Simulation summary

H2S adsorbed on GaN(10-10), with one NH2 on each top Ga and one H on each top N, coverage 1.01 per nm², intact; r2SCAN+rVV10; net Bader charge of the adsorbate -0.05 e; adsorption-induced change in vacuum level, ΔE_vac 0.43 eV
Mo(N(CH3)2) adsorbed on Mo(110) precovered with 10.7 O per nm², 1.12 nm² cell; rev-vdW-DF2 (remark: the layer rearranges into a higher form than its reference, and a lower one may exist; the layer has a lower arrangement that the search missed); net Bader charge of the adsorbate 0.48 e; Δφ on adsorption -1.21 eV; highest-frequency harmonic mode of the adsorbate 3035 cm-1
GaMe2Cl adsorbed on hydroxylated α-Al2O3(0001), with 15.3 bridging OH per nm², coverage 0.73 per nm², intact; r2SCAN+rVV10; net Bader charge of the adsorbate -0.04 e; adsorption-induced change in vacuum level, ΔE_vac 1.01 eV
Rh–(cyclic CCHCHCHCH) fragment on the Rh(211) surface; rev-vdW-DF2; net Bader charge of the adsorbate -0.23 e; adsorbate-induced work function change, one adsorbate per 1.07 nm² -0.56 eV; highest-frequency harmonic mode of the adsorbate 3107 cm-1
NH₂ adsorbed on amorphous SiO₂ functionalized with Si-CH₃ groups at 4.1 per nm², coverage 0.69 per nm², intact; r2SCAN+rVV10 (remark: one small patch, and a learned potential made the glass); net Bader charge of the adsorbate 0.00 e; adsorption-induced change in vacuum level, ΔE_vac 0.19 eV; absolute Hirshfeld spin moment of the adsorbate 0.95 Bohr magnetons
SiHCl3 adsorbed on bare Si0.5Ge0.5(100), with buckled dimers (p(2×2)), coverage 0.82 per nm², intact; r2SCAN+rVV10 (remark: one random arrangement of the alloy; at best metastable, as a reacted form is lower in r2SCAN+rVV10); net Bader charge of the adsorbate -0.04 e; adsorption-induced change in vacuum level, ΔE_vac -0.09 eV
SiHCl adsorbed on Ir(111); rev-vdW-DF2; net Bader charge of the adsorbate 0.82 e; adsorbate-induced work function change, one adsorbate per 1.03 nm² -0.34 eV; highest-frequency harmonic mode of the adsorbate 2134 cm-1
Ti(N(CH3)2)2(NH)Cl adsorbed on N/Ti-terminated TiN(100); rev-vdW-DF2; net Bader charge of the adsorbate -0.97 e; adsorbate-induced work function change, one adsorbate per 1.07 nm² 0.29 eV; highest-frequency harmonic mode of the adsorbate 3406 cm-1
atomic Cl adsorbed on Ge(100)-(2×1), with one Cl on each dimer atom, coverage 0.78 per nm²; r2SCAN+rVV10 (remark: a self-trapped state could be lower; the gap nearly closes, so it's sensitive to the cell and method; a bond of the surface opens); net Bader charge of the adsorbate -0.50 e; adsorption-induced change in vacuum level, ΔE_vac 0.15 eV; absolute Hirshfeld spin moment of the adsorbate 0.00 Bohr magnetons
atomic F adsorbed on bare Si(111), with adatoms and rest atoms (2×2), coverage 0.65 per nm²; r2SCAN+rVV10 (remark: the gap nearly closes, so it's sensitive to the cell and method; some Bader basins are ill defined); net Bader charge of the adsorbate -0.88 e
GeH4 adsorbed on hydroxylated monoclinic HfO2(-111), with 2.3 terminal OH and 2.3 bridging OH per nm², coverage 0.76 per nm², intact; r2SCAN+rVV10; net Bader charge of the adsorbate 0.03 e; adsorption-induced change in vacuum level, ΔE_vac -0.18 eV
aniline adsorbed on θ-TaN(0001), with a full layer of NH in the places of the next N, coverage 1.12 per nm², intact; r2SCAN+rVV10 (remark: an idealized termination); net Bader charge of the adsorbate 0.01 e; ΔΦ 0.38 eV